Calculated properties

crystal	case	method	remark	standard reduction potential E° versus the standard hydrogen electrode [V]
aqueous half-reaction [Fe(CH3N5)(OH)(H2O)4]²⁺ + e⁻ ⇌ [Fe(CH2N5)(H2O)5]⁺	ligand, in any protonation state: 5-aminotetrazolate	LC-ωPBE-D3(BJ)/SMD//B3LYP-D4 with no outer waters and a literature proton hydration energy	the same calculation in ωB97M-V/SMD missed its lab check; the method's mean absolute error on like measurements is 0.44 V	1.06
the aqueous half-reaction [CeCl2(H2O)6]²⁺ + H2O + e⁻ ⇌ [CeCl2(H2O)7]⁺	-	r2SCAN-D4/SMD//B3LYP-D4 with no outer waters and a literature proton hydration energy	the same calculation in ωB97M-V/SMD missed its lab check; the method's mean absolute error on like measurements is 0.26 V; Ce's f orbital was held fixed, which can move it by several kJ/mol	1.09
aqueous half-reaction [MoOCl2(H2O)3] + e⁻ ⇌ [MoCl2(OH)2(H2O)2]⁻	-	LC-ωPBE-D3(BJ)/SMD//B3LYP-D4 with no outer waters and a literature proton hydration energy	the same calculation in ωB97M-V/SMD missed its lab check; the method's mean absolute error on like measurements is 0.44 V	-0.28
aqueous half-reaction [RuO4(OH)]⁻ + H⁺ + e⁻ ⇌ [RuO4]⁻ + H2O	-	r2SCAN-D4/SMD//B3LYP-D4 with no outer waters	the same calculation in ωB97M-V/SMD missed its lab check; the method's mean absolute error on like measurements is 0.26 V	1.97
aqueous half-reaction [Fe(OH)3(H2O)3] + e⁻ ⇌ [Fe(OH)3(H2O)]⁻ + 2 H2O	-	ωB97M-V/C-PCM//B3LYP-D4 with no outer waters and a literature proton hydration energy	the same calculation in ωB97M-V/SMD missed its lab check	-0.03
aqueous half-reaction [MoO3F(OH)]²⁻ + H2O + H⁺ + e⁻ ⇌ [MoOF(OH)4]²⁻	-	r2SCAN-D4/SMD//B3LYP-D4 with no outer waters	the same calculation in ωB97M-V/SMD missed its lab check; the method's mean absolute error on like measurements is 0.26 V	-0.68
the aqueous half-reaction [WO(OH)3(H2O)2] + H⁺ + e⁻ ⇌ [W(OH)4(H2O)2]	-	ωB97M-V/SMD//B3LYP-D4 with no outer waters	this method missed its lab check; the method's mean absolute error on like measurements is 0.49 V	-0.85
aqueous half-reaction [MoOF2(OH)2]⁻ + H2O + e⁻ ⇌ [MoF2(OH)4]²⁻	-	PBE0-D3(BJ)/SMD//B3LYP-D4 with no outer waters and a literature proton hydration energy	the same calculation in ωB97M-V/SMD missed its lab check; the method's mean absolute error on like measurements is 0.38 V	-1.43
aqueous half-reaction [RuO4] + e⁻ ⇌ [RuO4]⁻	-	r2SCAN-D4/SMD//B3LYP-D4 with 12 explicit outer waters	the method's mean absolute error on like measurements is 0.30 V	0.94
aqueous half-reaction [Au(OH)(H2O)3]²⁺ + 2 e⁻ ⇌ [Au(OH)(H2O)] + 2 H2O	-	PBE0-D3(BJ)/SMD//B3LYP-D4 with 12 explicit outer waters	the method's mean absolute error on like measurements is 0.19 V	1.26